First-principles data

According to PBEsol, the band of the O-H stretch of weakly hydrogen-bonded OH bonded to Si (the lower in wavenumber of 2 such; 3 modes per cell) at the reacting site before the step O-H* + Hf(OMe)4 → O-Hf(OMe)3* + MeOH on SiO₂(101) (α-cristobalite, 4.9 single silanols/nm²) (1.6 nm² cell) has an average length of the bonds undergoing the stretching vibration of 0.985 Å.